HSE gives Sr8In2P (P-1) a near-Fermi-level density of states (DOS, window half-width ≈ 0.4 eV) of 0.658 states/eV per atom. HISS gives MoW₄Nb₂Ta (Pmmm) a near-Fermi-level density of states (DOS, window half-width ≈ 0.4 eV) of 0.461 states/eV per atom. GFN1-xTB (tight binding) predicts that AlTi₈S₉ (R3m) (two solute atoms near each other) has a near-Fermi-level density of states (DOS, window half-width ≈ 0.4 eV) of 2.402 states/eV per atom. GGA-PBEsol gives a two-dimensional crystal of Al₃GaN₃Sb (remark: doubtful) a near-Fermi-level density of states (DOS, window half-width ≈ 0.4 eV) of 0.145 states/eV per atom. GGA-PBEsol gives Au₂Ni₂La₃ (P1̄) a near-Fermi-level density of states (DOS, window half-width ≈ 0.4 eV) of 0.749 states/eV per atom. r2SCAN+rVV10 gives La6Al7 (R-3m) a near-Fermi-level density of states (DOS, window half-width ≈ 0.4 eV) of 0.644 states/eV per atom. optB88-vdW gives a neutral Pt vacancy in BaPtSn3 (I4mm) (25-atom cell) a near-Fermi-level density of states (DOS, window half-width ≈ 0.4 eV) of 0.380 states/eV per atom. HISS gives Nb substituting for Ta (10-fold site) in Ta2Ni3 (P4/nmm) (1 in 16) a near-Fermi-level density of states (DOS, window half-width ≈ 0.4 eV) of 0.302 states/eV per atom. TASK gives a neutral missing La atom (12-fold site) in AlAuLa (Imm2) (supercell of 24 atoms) a near-Fermi-level density of states (DOS, window half-width ≈ 0.4 eV) of 0.480 states/eV per atom. GGA-PBEsol predicts that Si on the N site (site 1 of 5) in Al₅InN₅As (P3m1) (substitution level 1/15) has a near-Fermi-level density of states (DOS, window half-width ≈ 0.4 eV) of 0.089 states/eV per atom. HSE gives Al on the Pt site (site 1 of 2) in PtRh₂Y (C2/m) (substitution level 1/9) a near-Fermi-level density of states (DOS, window half-width ≈ 0.4 eV) of 0.486 states/eV per atom. r²SCAN gives Cu on the Co site in full-Heusler AlCo₂Mn (substitution level 1/16) a near-Fermi-level density of states (DOS, window half-width ≈ 0.4 eV) of 0.582 states/eV per atom, a spin polarization around the Fermi energy of 27.59 %, a total magnetic moment per cell of 34.58 Bohr magnetons and a largest atomic spin magnetic moment of 3.033 Bohr magnetons. r2SCAN+SOC gives a neutral missing Ti atom in InTi₃ (Pm3̄m) (supercell of 32 atoms) a near-Fermi-level density of states (DOS, window half-width ≈ 0.4 eV) of 1.254 states/eV per atom. r2SCAN+rVV10 predicts that a neutral missing O atom (site 2 of 3) in Cr₃Ca₂O₈ (C2/m) (supercell of 26 atoms) (remark: doubtful: the average over energy may be far from the value at the Fermi level itself, and can even change the other way) has a near-Fermi-level density of states (DOS, window half-width ≈ 0.4 eV) of 0.290 states/eV per atom. r²SCAN gives Ni on the Rh site (12-fold site) in Rh₉Sc₂La (C2/m) (substitution level 1/27) a near-Fermi-level density of states (DOS, window half-width ≈ 0.4 eV) of 0.924 states/eV per atom. HLE17 predicts that Se substituting for P (site 1 of 2) in LaYIr2P2O2 (P4mm) (1 in 8) has a near-Fermi-level density of states (DOS, window half-width ≈ 0.4 eV) of 0.384 states/eV per atom.